YCaSeS in R3m, No. 160, strained +1.2% in shear between [0001] and [1-100] by PBEsol -> density of states within about 0.2 eV of the Fermi level 0.342 states/eV per atom, mean Fermi velocity 6.356 10⁵ m/s, energy relative to the unstrained cell 0.647 meV/atom, shear stress 0.773 GPa
InRu3Ta2 in P4/mmm, No. 123 by PBEsol -> density of states within about 0.2 eV of the Fermi level 0.649 states/eV per atom, Drude plasma energy (mean over directions) 3.401 eV, Drude plasma energy (in the basal plane) 4.110 eV, Drude plasma energy (along c) 0.951 eV, resistivity times mean free path, ρλ (mean over directions) 16.40 10⁻¹⁶ Ω m², resistivity times mean free path, ρλ (in the basal plane) 11.25 10⁻¹⁶ Ω m²
Zr2MoAu in Fm-3m, +1% biaxial strain in the (001) plane by PBEsol -> density of states within about 0.2 eV of the Fermi level 0.794 states/eV per atom, mean Fermi velocity 4.022 10⁵ m/s, energy relative to the unstrained cell 2.015 meV/atom, mean in-plane stress, positive in tension 1.719 GPa
Al2NbNi in P4/mmm, No. 123 by MS1 -> density of states within about 0.2 eV of the Fermi level 0.554 states/eV per atom, mean Fermi velocity 4.090 10⁵ m/s
Cu4Zn2Al in I4/mmm by vdW-DF-cx -> density of states within about 0.2 eV of the Fermi level 0.260 states/eV per atom
W5Ta3 in Im-3m, No. 229 by HSE12 -> density of states within about 0.2 eV of the Fermi level 0.480 states/eV per atom
V2Ti2CN3 in Pm, No. 6 by HSE06 -> density of states within about 0.2 eV of the Fermi level 0.217 states/eV per atom
GaCuLaMg in F-43m, No. 216 by PBEsol -> density of states within about 0.2 eV of the Fermi level 0.454 states/eV per atom, mean Fermi velocity 6.116 10⁵ m/s, shear modulus (Hill average) 28.09 GPa, Young's modulus (Hill average) 73.64 GPa, elastic constant C11 98.54 GPa, elastic constant C12 48.04 GPa
Ir2SrSi2 in I4/mmm, No. 139 by LDA -> density of states within about 0.2 eV of the Fermi level 0.277 states/eV per atom
ZrHfN2 in P-3m1, No. 164 by HSE06 -> density of states within about 0.2 eV of the Fermi level 0.230 states/eV per atom
CoLuPO in P4/nmm, No. 129, (001) in-plane biaxial strain of +0.75% by PBEsol -> density of states within about 0.2 eV of the Fermi level 0.304 states/eV per atom, spin polarisation near the Fermi level 19.79 %, largest spin moment on one atom 0.448 μB, energy relative to the unstrained cell 1.191 meV/atom, mean in-plane stress, positive in tension 1.904 GPa
PdLa2Mg2 in I4/mmm, No. 139, (001) in-plane biaxial strain of +3%, no out-of-plane cell relaxation by r2SCAN+SOC (remark: doubtful) -> density of states within about 0.2 eV of the Fermi level 0.699 states/eV per atom
Ba2As in I4/mmm, No. 139 by r2SCAN -> density of states within about 0.2 eV of the Fermi level 0.541 states/eV per atom
SrAg5 in P6/mmm, on the lattice of SrMg5 by AM05 -> density of states within about 0.2 eV of the Fermi level 0.411 states/eV per atom
Ni8MoCr in P4/m, No. 83 by PBEsol -> density of states within about 0.2 eV of the Fermi level 1.159 states/eV per atom
PdNi2In in P4/mmm by r2SCAN -> density of states within about 0.2 eV of the Fermi level 0.720 states/eV per atom, mean Fermi velocity 3.082 10⁵ m/s, spin polarisation near the Fermi level -66.93 %, largest spin moment on one atom 0.445 μB